{"compound": "Sc6CoP2", "space_group": "P-62m", "method": "r²SCAN", "Re εr at 633 nm wavelength": 2.1, "absorptive part ε2 of the complex permittivity for 633 nm light": 16}
{"compound": "Y5In2Si", "space_group": "Pbam, #55", "method": "r²SCAN", "Re εr at 633 nm wavelength": -2.1, "absorptive part ε2 of the complex permittivity for 633 nm light": 15}
{"compound": "Ba2RhN2", "space_group": "I4/mmm", "method": "r²SCAN", "Re εr at 633 nm wavelength": 11, "absorptive part ε2 of the complex permittivity for 633 nm light": 4.7}
{"compound": "Au3GaSn", "space_group": "C2/m, #12", "method": "r²SCAN", "Re εr at 633 nm wavelength": -20, "absorptive part ε2 of the complex permittivity for 633 nm light": 21}
{"compound": "Hf3CoB7", "space_group": "Cmcm, #63", "method": "r²SCAN", "Re εr at 633 nm wavelength": 4.8, "absorptive part ε2 of the complex permittivity for 633 nm light": 19}
{"compound": "AgAl5", "space_group": "Pmmm", "method": "r²SCAN", "Re εr at 633 nm wavelength": -36, "absorptive part ε2 of the complex permittivity for 633 nm light": 28}
{"compound": "Y2CuAl", "space_group": "Fm-3m, #225", "method": "r²SCAN", "Re εr at 633 nm wavelength": -0.67, "absorptive part ε2 of the complex permittivity for 633 nm light": 17}
{"compound": "ScMgIrZn", "space_group": "F-43m", "method": "r²SCAN", "Re εr at 633 nm wavelength": -3.1, "absorptive part ε2 of the complex permittivity for 633 nm light": 8.8}
{"compound": "Ru5AlGe4", "space_group": "P4/mmm", "method": "r²SCAN", "Re εr at 633 nm wavelength": 6.1, "absorptive part ε2 of the complex permittivity for 633 nm light": 14}
{"compound": "V4GeAsN2", "space_group": "P-6m2, #187", "method": "r²SCAN", "Re εr at 633 nm wavelength": -3.0, "absorptive part ε2 of the complex permittivity for 633 nm light": 22}
{"compound": "Mg3Ag2Al7", "space_group": "R-3m, #166", "method": "r²SCAN", "Re εr at 633 nm wavelength": -25, "absorptive part ε2 of the complex permittivity for 633 nm light": 34}
{"compound": "Ta2Ru3Pt3", "space_group": "Pmmm, #47", "method": "r²SCAN", "Re εr at 633 nm wavelength": 19, "absorptive part ε2 of the complex permittivity for 633 nm light": 39}
{"compound": "TlAgO2", "space_group": "R-3m, #166", "method": "r²SCAN", "Re εr at 633 nm wavelength": 7.4, "absorptive part ε2 of the complex permittivity for 633 nm light": 0.82}
{"compound": "Hf2GaSi", "space_group": "P21/m", "method": "r²SCAN", "Re εr at 633 nm wavelength": 7.0, "absorptive part ε2 of the complex permittivity for 633 nm light": 19}
{"compound": "SrMg3Al", "space_group": "P21/m", "method": "r²SCAN", "Re εr at 633 nm wavelength": -13, "absorptive part ε2 of the complex permittivity for 633 nm light": 26}
{"compound": "ZrMnAl", "space_group": "Imma, #74", "method": "r²SCAN", "Re εr at 633 nm wavelength": -2.2, "absorptive part ε2 of the complex permittivity for 633 nm light": 18}
{"compound": "Mg8RhIn2", "space_group": "Immm, #71", "method": "r²SCAN", "Re εr at 633 nm wavelength": -12, "absorptive part ε2 of the complex permittivity for 633 nm light": 33}
{"compound": "Ba2Pd2In3", "space_group": "C2/m, #12", "method": "r²SCAN", "Re εr at 633 nm wavelength": -2.9, "absorptive part ε2 of the complex permittivity for 633 nm light": 16}
{"compound": "Y2ScCu2", "space_group": "P4/mbm, #127", "method": "r²SCAN", "Re εr at 633 nm wavelength": -8.1, "absorptive part ε2 of the complex permittivity for 633 nm light": 10}
{"compound": "Mg2Co6C", "space_group": "Fm-3m, #225", "method": "r²SCAN", "Re εr at 633 nm wavelength": -2.7, "absorptive part ε2 of the complex permittivity for 633 nm light": 20}
{"compound": "La2Pt9Ga", "space_group": "Cmmm", "method": "r²SCAN", "Re εr at 633 nm wavelength": -5.8, "absorptive part ε2 of the complex permittivity for 633 nm light": 28}
{"compound": "Ca5Cu2Au", "space_group": "I4/mcm, #140", "method": "r²SCAN", "Re εr at 633 nm wavelength": -10, "absorptive part ε2 of the complex permittivity for 633 nm light": 9.1}
{"compound": "La2Ir4CuAs3", "space_group": "P-4m2", "method": "r²SCAN", "Re εr at 633 nm wavelength": 6.2, "absorptive part ε2 of the complex permittivity for 633 nm light": 21}
{"compound": "Nb3NiB7", "space_group": "Cmcm, #63", "method": "r²SCAN", "Re εr at 633 nm wavelength": -3.2, "absorptive part ε2 of the complex permittivity for 633 nm light": 26}